DFT results

Within r2SCAN shifted to the HSE06 gap, monoclinic BiCdS₂Br (space group #12) is found to have a calculated E_onset − Eg of 0.44 eV, an optical absorption edge at 10 μm⁻¹ (direct transitions only) of 3.29 eV, an α at 589 nm (direct transitions only) of 0.00 per μm and an ideal solar conversion efficiency of a 0.5 micron thick PV cell without phonon-assisted absorption of 4.4 %.